DFT results

the triclinic NaBH$_{3}$(110) surface [P-1] (slab thickness = 11.2 Å) was studied in DFT-r2SCAN, where its surface energy equals 0.19 J m⁻².

Within DFT (LDA), the hexagonal NbMn$_{2}$(10-10) surface [P6$_{3}$/mmc] (slab thickness = 4.1 Å) (remark: doubtful: it includes the strain energy of another functional's geometry) is found to have a surface energy of 3.77 J m⁻².

Within DFT-PBEsol, the (010) surface of V5Ru6Si [Cmmm] (6.3 Å film) is found to have a surface energy of 2.85 J m⁻².

the monoclinic V$_{5}$Pd$_{7}$(100) surface [C2/m] (slab thickness = 12.2 Å) was studied in DFT (LDA) (remark: doubtful: it includes the strain energy of another functional's geometry), where its surface energy equals 2.74 J m⁻².

The (10-11) surface of Y4SeS2 [R-3m] (10.0 Å film) was studied in r2SCAN+D3(BJ), where its surface energy equals 1.29 J m⁻².

Within PET-OMAD-S (machine-learned potential), the diyttrium carbide electride(11-20) surface (slab thickness = 5.3 Å) is found to have a surface energy of 1.23 J m⁻².

Within PET-OMAD-S (machine-learned potential), the tetragonal YRh$_{4}$Ge$_{2}$(001) surface [P4$_{2}$/mnm] (slab thickness = 9.6 Å) is found to have a surface energy of 2.01 J m⁻².

The (10-10) surface of NaTl2CrCl6 [P-3m1] (6.0 Å film) was studied in DFT-HSE06, where its surface energy equals 0.06 J m⁻².

Within DFT-PBEsol, the cubic Cr$_{4}$SnS$_{8}$(001) surface [F-43m] (slab thickness = 15.0 Å) is found to have a surface energy of 0.34 J m⁻².

the tetragonal CaIn$_{2}$Ga$_{2}$(100) surface [I4/mmm] (slab thickness = 4.6 Å) was studied in DFT-HSE06 (remark: doubtful: it includes the strain energy of another functional's geometry), where its surface energy equals 0.58 J m⁻².

the tetragonal Mg$_{2}$CdZn$_{2}$Se$_{5}$(100) surface [I-4m2] (slab thickness = 4.1 Å) was studied in PBEsol+D3 (remark: doubtful: it includes the strain energy of another functional's geometry), where its surface energy equals 0.58 J m⁻².

the monoclinic Ag$_{8}$Sn$_{3}$(100) surface [C2/m] (slab thickness = 13.6 Å) was studied in PET-MAD-S 1.6 (machine-learned potential), where its surface energy equals 0.87 J m⁻².